DFT results

With r2SCAN, we obtain for Be incorporated on the Al sublattice (Be_Al) in corundum (Al2O3) (relaxed off-site Be configuration, +3 charge state) an interatomic distance between Be and the 4th nearest of the oxygen atoms neighboring it or its starting position of 1.71 Å, a k_stretch(Be–O) for the 4th closest O to Be among those adjacent to it or to its initial site of 4.3 eV/Å², an interatomic distance between Be and the 5th nearest of the oxygen atoms neighboring it or its starting position of 2.44 Å, a k_stretch(Be–O) for the 5th closest O to Be among those adjacent to it or to its initial site of 1.5 eV/Å², an interatomic distance between Be and the 6th nearest of the oxygen atoms neighboring it or its starting position of 2.54 Å and a k_stretch(Be–O) for the 6th closest O to Be among those adjacent to it or to its initial site of 1.3 eV/Å².